Calculated properties

PtVO3 (P-1, #2) / r2SCAN+U / shear modulus: 66 GPa / Young's modulus: 173 GPa
Tm2RuSn2 (C2/m, #12) / r2SCAN+rVV10 / shear modulus: 41 GPa / Young's modulus: 108 GPa
YRe2SiC (Pnma, #62) / PBEsol / shear modulus: 92 GPa / Young's modulus: 242 GPa
Na7Tl (Fm-3m) / r2SCAN / shear modulus: 4 GPa / Young's modulus: 10 GPa
CaAl2Se2S2 (R-3m, #166) / r2SCAN+rVV10 / shear modulus: 19 GPa / Young's modulus: 48 GPa
Zn3Al2Te6 (C2, #5) / r2SCAN+rVV10 / shear modulus: 23 GPa / Young's modulus: 58 GPa
La5Sn4 (Cmce, #64) / r2SCAN / shear modulus: 19 GPa / Young's modulus: 50 GPa
magnesium gallate (P4_122, #91) / r2SCAN / shear modulus: 101 GPa / Young's modulus: 259 GPa
Ag3Ge5P6 (I-43m, #217) / r2SCAN / shear modulus: 41 GPa / Young's modulus: 103 GPa
ordered ZnSe0.8S0.2 (I-4, #82) / r2SCAN+rVV10 / shear modulus: 31 GPa / Young's modulus: 81 GPa
IrPdB (Fdd2, #43) / r2SCAN / shear modulus: 77 GPa / Young's modulus: 209 GPa
verbeekite (palladium diselenide) / r2SCAN+rVV10 / shear modulus: 33 GPa / Young's modulus: 83 GPa
chromium antimonate (I4_1md, #109) / r2SCAN / shear modulus: 115 GPa / Young's modulus: 295 GPa
Sc2ZrTe4 (C2/m, #12) / r2SCAN+rVV10 / shear modulus: 33 GPa / Young's modulus: 83 GPa
Lu2ZrO5 (P-1, #2) / r2SCAN / shear modulus: 78 GPa / Young's modulus: 201 GPa
MgFeCr4O8 (F-43m, #216) / r2SCAN+U / shear modulus: 72 GPa / Young's modulus: 192 GPa
Mg3SnO (Pm-3m, #221) / r2SCAN / shear modulus: 54 GPa / Young's modulus: 132 GPa
CuGa2AsSe2 (I-4m2, #119) / r2SCAN+rVV10 / shear modulus: 36 GPa / Young's modulus: 93 GPa
Ti3Mn (Fm-3m, #225) / r2SCAN / shear modulus: 52 GPa / Young's modulus: 130 GPa
RbNb6Se8 (P-3) / r2SCAN+rVV10 / shear modulus: 55 GPa / Young's modulus: 137 GPa
iron oxybromide (Pmmn, #59) / r2SCAN+U / shear modulus: 20 GPa / Young's modulus: 49 GPa
n = 3 Ruddlesden–Popper Sr4Ti3O10 / r2SCAN+U+rVV10 / shear modulus: 102 GPa / Young's modulus: 253 GPa
ZrNb2H6 (Immm) / r2SCAN+rVV10 / shear modulus: 65 GPa / Young's modulus: 173 GPa
Ba4ZrO6 (R-3c) / r2SCAN / shear modulus: 39 GPa / Young's modulus: 101 GPa